Simulation summary

Q: What does RPBE//r2SCAN+rVV10 give for the removal of one surface atom as SiF4(g) on initially clean Si(100)-p(2×2) with buckled dimers after adsorption of 3.4 HF molecules per nm² (1.18 nm² cell) (remark: not checked against measurements; an upper bound)?
A: The ΔE$_{removal}$ at the most favorable site found, with any ligands drawn from the surface is 4.36 eV.